crystal  case  functional  net Bader charge of the reacting C atom at the TS [e]  net Bader charge of the reacting H atom at the TS [e]
bare Ru(0001) surface  reaction Ru(tmm)(CO)3 → C7H5O3Ru* + H* (by C-H scission; Ru(tmm)(CO)3 = tricarbonyl(trimethylenemethane)ruthenium), 1.01 nm² periodic slab model  r2SCAN+rVV10  -0.31  -0.05